Computed values

We ran r²SCAN+rVV10 on K₂PdAs₂ [Cmcm] and found that its mass-specific isochoric heat capacity at 298 K is 0.359 J g⁻¹ K⁻¹.
We ran r²SCAN+rVV10 on C₇H₅Br₂O₂Re [P2₁/m] and found that its mass-specific isochoric heat capacity at 298 K is 0.452 J g⁻¹ K⁻¹.
We ran r²SCAN on KLuP₂O₇ [P2₁/c] and found that its mass-specific isochoric heat capacity at 298 K is 0.478 J g⁻¹ K⁻¹.
When MgMn(SeO4)2 [I-4m2] is calculated with r²SCAN+U, the mass-specific isochoric heat capacity at 298 K is 0.607 J g⁻¹ K⁻¹.